Simulation summary

Calculations on a Pd dopant on a Hf site in anatase hafnium oxide (site fraction 1/10) with PBE yield an a-axis length of 4.010 Å, a c lattice constant of 10.43 Å, an average distance from the dopant site to its 6 nearest neighbors of 2.041 Å and a ΔV_atom/V_atom of -1.129 %.
Calculations on a neutral vacant Zn site (site 3 of 5) in CdZn5O6 (P3m1, #156) (supercell of 48 atoms) with PBE+D4 (remark: doubtful: the moment doesn't fit the electron count, so bands are partly filled on this k-mesh) yield a total magnetic moment per cell of 1.511 μB and a maximum site-projected spin moment of 0.280 μB.
With PBE, we obtain for Al substituting for Fe (site 1 of 4) in NiFe (P4mm) (12.5% Al) a density of states within about 0.4 eV of the Fermi energy of 0.900 states/eV per atom, a spin polarization near the Fermi level of -42.99 %, a total magnetic moment per cell of 22.08 μB and a maximum site-projected spin moment of 2.660 μB.
With r2SCAN, we obtain for Ga3PAs2 (Imm2) a formation enthalpy of -0.48 eV atom⁻¹.
Calculations on a Hf dopant on a Nb site (site 2 of 4) in Nb2AsP (P1, #1) (site fraction 1/12) with r2SCAN yield a substitution energy of -0.25 eV.
With PBEsol, we obtain for the (11-20) surface of Al2PAs (P3m1) (7.9 Å film) an ionisation energy of 5.70 eV.
Calculations on a neutral Ag vacancy in AgCu2Sn (P21/m) (32-atom cell, from the pure elements) with r2SCAN+rVV10 (remark: doubtful: it includes the strain energy of another functional's geometry) yield an E_f of 0.48 eV.
Calculations on NiIn3 (C2/m, #12) with WC yield a density of states within about 0.4 eV of the Fermi energy of 0.484 states/eV per atom.